DFT results

## WSbI [#186]
G0W0 with spin-orbit coupling results
calculated VBM–CBM gap: 0.81 eV

## zinc blende ZnS
mBJ results
calculated mBJ band gap indirectness (E_dir − Eg): 0.00 eV